Simulation summary

## ZrPtGe in P21/m
PET-OMat-S (machine-learned potential) results
VRH shear modulus G: 34.36 GPa
Young's modulus E in the Hill approximation: 93.37 GPa
Hill-averaged Poisson ratio: 0.358
aggregate compressional wave velocity VP: 3.756 km/s
speed of sound (shear waves, polycrystal): 1.764 km/s
Debye characteristic temperature from elastic data: 225.6 K

## W3Cu2 in I4/mmm
PET-OMat-S (machine-learned potential) results
VRH shear modulus G: 73.51 GPa
Young's modulus E in the Hill approximation: 198.9 GPa
elastic tensor component C11: 282.7 GPa
elastic tensor component C12: 203.7 GPa
elastic tensor component C13: 182.4 GPa
elastic tensor component C33: 322.3 GPa

## LaPdSi in P-6m2
PET-MAD-S 1.6 (machine-learned potential) results
VRH shear modulus G: 26.75 GPa
Young's modulus E in the Hill approximation: 72.38 GPa
elastic tensor component C11: 133.9 GPa
elastic tensor component C12: 90.34 GPa
elastic tensor component C13: 56.38 GPa
elastic tensor component C33: 93.85 GPa

## Mg3STe2 in P-3m1
PET-OMAD-S (machine-learned potential) results
VRH shear modulus G: 32.77 GPa
Young's modulus E in the Hill approximation: 82.22 GPa
elastic tensor component C11: 94.24 GPa
elastic tensor component C12: 36.60 GPa
elastic tensor component C13: 35.39 GPa
elastic tensor component C33: 98.89 GPa

## Cd5ZnS4Se2 in Cm
PET-OMat-S (machine-learned potential) results
VRH shear modulus G: 17.88 GPa
Young's modulus E in the Hill approximation: 48.08 GPa
Hill-averaged Poisson ratio: 0.344
aggregate compressional wave velocity VP: 3.956 km/s
speed of sound (shear waves, polycrystal): 1.927 km/s
Debye characteristic temperature from elastic data: 216.9 K

## BaSrZnO2Br2 in Cm
GGA-PBEsol results
VRH shear modulus G: 18.64 GPa
Young's modulus E in the Hill approximation: 48.60 GPa
maximum phonon frequency at Γ (simulation cell): 681.5 cm^-1
formation energy referenced to the C2/m phases of Ba2ZnO2Br2 and Sr2ZnO2Br2: 5.709 meV atom⁻¹
Hill-averaged Poisson ratio: 0.303
aggregate compressional wave velocity VP: 3.624 km/s

## MgAl2HfO6 in R3
GGA-PBEsol results
VRH shear modulus G: 102.5 GPa
Young's modulus E in the Hill approximation: 259.9 GPa
elastic tensor component C11: 370.5 GPa
elastic tensor component C12: 163.4 GPa
elastic tensor component C13: 95.17 GPa

## Co2AgGa2 in P-3m1
PET-OMat-S (machine-learned potential) results
VRH shear modulus G: 33.50 GPa
Young's modulus E in the Hill approximation: 91.57 GPa
elastic tensor component C11: 155.7 GPa
elastic tensor component C12: 109.6 GPa
elastic tensor component C13: 58.94 GPa
elastic tensor component C33: 270.4 GPa

## PbCd2ZnSe4 in Pm
SevenNet-0 (machine-learned potential) results
VRH shear modulus G: 8.83 GPa
Young's modulus E in the Hill approximation: 24.70 GPa
Hill-averaged Poisson ratio: 0.399
aggregate compressional wave velocity VP: 3.064 km/s
speed of sound (shear waves, polycrystal): 1.258 km/s
Debye characteristic temperature from elastic data: 136.0 K

## Nb3IrNi2 in P4/mmm
PET-OMat-S (machine-learned potential) results
VRH shear modulus G: 62.36 GPa
Young's modulus E in the Hill approximation: 169.4 GPa
elastic tensor component C11: 311.8 GPa
elastic tensor component C12: 110.5 GPa
elastic tensor component C13: 172.2 GPa
elastic tensor component C33: 260.6 GPa

## Hf2Zr2N3 in I4/mmm
MACE-MPA-0 (machine-learned potential) results
VRH shear modulus G: 114.4 GPa
Young's modulus E in the Hill approximation: 292.6 GPa
elastic tensor component C11: 431.6 GPa
elastic tensor component C12: 143.5 GPa
elastic tensor component C13: 129.9 GPa
elastic tensor component C33: 330.3 GPa

## GaAlAs2 in P21/m
r²SCAN results
VRH shear modulus G: 42.68 GPa
Young's modulus E in the Hill approximation: 105.9 GPa
Hill-averaged Poisson ratio: 0.240
calculated Vickers hardness (empirical relation): 6.445 GPa
aggregate compressional wave velocity VP: 5.340 km/s

## InAlTe2 in I4/mcm
PET-OMAD-S (machine-learned potential) results
VRH shear modulus G: 16.35 GPa
Young's modulus E in the Hill approximation: 40.65 GPa
Hill-averaged Poisson ratio: 0.243
aggregate compressional wave velocity VP: 2.907 km/s
speed of sound (shear waves, polycrystal): 1.693 km/s
Debye characteristic temperature from elastic data: 182.2 K

## CaAl2Se4 in I422
GGA-PBEsol results
VRH shear modulus G: 21.30 GPa
Young's modulus E in the Hill approximation: 53.83 GPa
elastic tensor component C11: 49.35 GPa
elastic tensor component C12: 30.27 GPa
elastic tensor component C13: 19.65 GPa

## CuCdGaS3 in Cm
GGA-PBEsol results
VRH shear modulus G: 27.36 GPa
Young's modulus E in the Hill approximation: 73.34 GPa
Hill-averaged Poisson ratio: 0.340
aggregate compressional wave velocity VP: 4.921 km/s
speed of sound (shear waves, polycrystal): 2.422 km/s

## Be3SO2 in Cmc21
rVV10 results
VRH shear modulus G: 102.8 GPa
Young's modulus E in the Hill approximation: 252.3 GPa
maximum phonon frequency at Γ (simulation cell): 734.5 cm^-1
formation energy referenced to the P63mc phases of BeO and BeS: 200.5 meV atom⁻¹
Hill-averaged Poisson ratio: 0.227
aggregate compressional wave velocity VP: 10.32 km/s